Computed values

NV⁻ centre with side-site Sn and back-site Ge in (+2, +2, 0)%-strained 3C-SiC
functional: r2SCAN energies of spin-polarised determinants
E$_{singlet}$ − E$_{triplet}$: 0.13 eV

NV⁻ in diamond with back Si
functional: r2SCAN energies of spin-polarised determinants
E$_{singlet}$ − E$_{triplet}$: 0.25 eV

negatively charged NV center with three back tin atoms in cubic SiC strained by (−2%, −2%, −2%) at ¹³C and ²⁹Si abundances of 3.9% and 0.5%
functional: r2SCAN with broken-symmetry determinants
E$_{singlet}$ − E$_{triplet}$: 0.19 eV